As dangling bond backed by one each of As, Ga and In, with an Cl atom added, near the interface of Al2O3 on As-terminated In0.5Ga0.5As(001), In0.5Ga0.5As side of interface 2 with Al2O3 (lower In0.5Ga0.5As(001) face, As-terminated), distance 1.3 Å by hybrid DFT (HSE06) (remark: one site in one model; a lower structure may be missing; the passivant doesn't stay bonded at the defect; the defect moves or rebonds away from this site; this method missed its lab check) → thermodynamic charge transition level ε(-1/-2) referenced to the In0.5Ga0.5As valence band maximum 0.51 eV